Computed values

r2SCAN gives the neutral H_i defect in CCr2NNb2 (P21/m) (24-atom cell) a largest shift of a host atom of 0.083 Å. PBEsol gives the neutral Li_i defect in IrLi2O6Re (R3) (40-atom cell) a largest shift of a host atom of 0.534 Å. PBE predicts that the neutral As_i defect in AsIn2P (P-4m2) (32-atom cell) has a largest shift of a host atom of 1.161 Å. r2SCAN predicts that the neutral H_i defect in orthorhombic calcium hydride (24-atom cell) has a largest shift of a host atom of 0.125 Å. r2SCAN predicts that the neutral Cu_i defect in C3Ge2Pb (P3m1) (24-atom cell) has a largest shift of a host atom of 0.375 Å. PBEsol gives the neutral O_i defect in AuNa2Sn (F-43m) (32-atom cell) a largest shift of a host atom of 0.584 Å. r2SCAN gives the neutral Ca_i defect in CaCd3 (Pm-3m) (32-atom cell) a largest shift of a host atom of 0.831 Å. PBEsol gives the neutral Li_i defect in BBe2F2KO3 (R32) (36-atom cell) a largest shift of a host atom of 0.699 Å. PBEsol gives a neutral Ga interstitial in InGaN2 (P-4m2) (32-atom cell) a largest shift of a host atom of 1.079 Å. PBE gives the neutral H_i defect in Ni3Sn-type InSc3 (24-atom cell) a largest shift of a host atom of 0.010 Å. PBEsol gives the neutral Hf_i defect in hafnium oxide (HfO2) (P42/nmc) (under -3% of biaxial strain in the (001) plane, 24-atom cell) a largest shift of a host atom of 0.225 Å. r2SCAN predicts that the neutral Si_i defect in Ge5Si3 (R3m) (32-atom cell) has a largest shift of a host atom of 0.085 Å. r2SCAN predicts that the neutral Li_i defect in Hf2O6Th (P-31m) (27-atom cell) has a largest shift of a host atom of 0.194 Å. PBE+D3(BJ) gives the neutral H_i defect in niobium disulfide (NbS2) (P63/mmc) (24-atom cell) a largest shift of a host atom of 0.043 Å. PBEsol gives the neutral O_i defect in zircon-type lutetium phosphate (36-atom cell) a largest shift of a host atom of 0.783 Å. PBEsol predicts that a neutral Cl interstitial in Sr3AsCl3 (Pm-3m) (28-atom cell) has a largest shift of a host atom of 0.780 Å. r2SCAN predicts that the neutral Li_i defect in rock salt scandium nitride (Fm-3m) (32-atom cell) has a largest shift of a host atom of 0.201 Å. r2SCAN gives the neutral C_i defect in hexagonal titanium diboride (24-atom cell) a largest shift of a host atom of 0.144 Å. PBEsol gives the neutral Al_i defect in zinc blende aluminum arsenide (F-43m) (32-atom cell) a largest shift of a host atom of 0.201 Å. PBE predicts that the neutral O_i defect in rutile-type iridium oxide (24-atom cell) has a largest shift of a host atom of 0.698 Å. PBE predicts that the neutral S_i defect in Ge3SSeTe (Cm) (under -1.5% of biaxial strain in the (11-20) plane, 24-atom cell) has a largest shift of a host atom of 1.031 Å. PBE gives the neutral V_O defect (next to 1 Nb) in K2NbO6Ta (P4mm) (30-atom cell) a largest shift of a host atom of 0.229 Å. PBE+D3(BJ) predicts that the neutral Bi_i defect in beta-bismuth monoiodide (24-atom cell) has a largest shift of a host atom of 1.465 Å. PBEsol gives a neutral F interstitial in wurtzite CdS (P63mc) (36-atom cell) a largest shift of a host atom of 0.212 Å. PBEsol gives the neutral H_i defect in cubic dititanium carbide (24-atom cell) a largest shift of a host atom of 0.016 Å. PBE predicts that the neutral Nb_i defect in barium iron niobate (Ba2FeNbO6) (Amm2) (30-atom cell) (remark: not the ground state) has a largest shift of a host atom of 2.957 Å. r2SCAN gives a neutral H interstitial in Hf4CN3 (Pm-3m) (32-atom cell) a largest shift of a host atom of 0.144 Å. r2SCAN predicts that the neutral B_i defect in B20 AlPt (32-atom cell) has a largest shift of a host atom of 0.309 Å. PBE gives a neutral Ge interstitial in SiGe (Pm) (32-atom cell) a largest shift of a host atom of 0.153 Å. PBE gives a neutral C interstitial in TaC (P63mc) (36-atom cell) a largest shift of a host atom of 0.307 Å. LDA gives the neutral N_i defect in InN3Sc2 (P-3m1) (under +3% of biaxial strain in the (0001) plane ({111} on the underlying cubic axes), 24-atom cell) a largest shift of a host atom of 0.616 Å. LDA predicts that the neutral H_i defect in ditantalum silicide (Ta2Si) (I4/mcm) (24-atom cell) has a largest shift of a host atom of 0.046 Å.